Formula  Space group  Case  Functional  Result
WSi4C5  P3m1  gallium substitutional on silicon (site 2 of 4), 1 in 16  r²SCAN  lattice parameter a 3.105 Å; lattice parameter c 13.14 Å; mean dopant-site bond length (CN = 4) 1.991 Å; change in cell volume per atom 1.083 %
VW2GeSi5  I4mm  -  r²SCAN  lattice parameter a 3.200 Å; lattice parameter c 23.59 Å
Na2PdH4  I4/mmm  -  r²SCAN  lattice parameter a 5.272 Å; lattice parameter c 6.514 Å
WRu4Al3  I4/mmm  -  r²SCAN  lattice parameter a 4.260 Å; lattice parameter c 12.05 Å
Hf3TiS8  R-3m  -  r²SCAN+D3(BJ)  lattice parameter a 7.162 Å; lattice parameter c 17.91 Å
Au3Cu  Pm-3m  Ag substituting for Au, 1 in 24  r²SCAN  lattice parameter a 4.011 Å; mean dopant-site bond length (CN = 12) 2.834 Å; change in cell volume per atom -0.067 %
Ta3Al2C  P4132  In substituting for Al, 1 in 8  r²SCAN  lattice parameter a 7.086 Å; mean dopant-site bond length (CN = 12) 2.917 Å; change in cell volume per atom 1.177 %
WPt9In2  P4/mmm  zinc substitutional on platinum (site 1 of 4), 5.56% Zn  r²SCAN  lattice parameter a 4.003 Å; lattice parameter c 11.89 Å; mean dopant-site bond length (CN = 12) 2.741 Å; change in cell volume per atom -0.155 %
Cr8Rh  I4/mmm  -  r²SCAN  lattice parameter a 8.594 Å; lattice parameter c 2.849 Å; density ρ 8.190 g/cm³; avg. NN distance rNN 2.397 Å; shortest interatomic distance 2.298 Å
HfZr3P4  Pm-3m  arsenic substitutional on phosphorus (next to 2 Hf and 4 Zr), 1 in 16  r²SCAN  lattice parameter a 5.286 Å; mean dopant-site bond length (CN = 6) 2.726 Å; change in cell volume per atom 0.637 %
TiSiC2  P3m1  boron substitutional on silicon, 1 in 9  r²SCAN  lattice parameter a 3.212 Å; lattice parameter c 5.132 Å; mean dopant-site bond length (CN = 4) 1.782 Å; change in cell volume per atom -1.708 %
gamma-Ge3N4  Fd-3m  tantalum substitutional on germanium (4-fold site), 1 in 12  r²SCAN  lattice parameter a 8.294 Å; mean dopant-site bond length (CN = 4) 1.958 Å; change in cell volume per atom 2.899 %
ScAgTiS4  Imma  -  r²SCAN  lattice parameter a 7.287 Å; b 7.555 Å; lattice parameter c 10.50 Å
InGa3Al3Sb7  R3m  selenium substitutional on antimony (site 6 of 7), 1 in 28  r²SCAN  lattice parameter a 4.405 Å; lattice parameter c 74.95 Å; mean dopant-site bond length (CN = 4) 2.644 Å; change in cell volume per atom -0.031 %
Ba2MgAu4Si3  P-4m2  arsenic substitutional on silicon (4-fold site), 1 in 12  r²SCAN  lattice parameter a 4.549 Å; lattice parameter c 10.66 Å; mean dopant-site bond length (CN = 4) 2.880 Å; change in cell volume per atom 0.697 %
HfPdCuIn  F-43m  manganese substitutional on palladium, 1 in 8  r²SCAN  lattice parameter a 6.459 Å; mean dopant-site bond length (CN = 8) 2.802 Å; change in cell volume per atom 0.048 %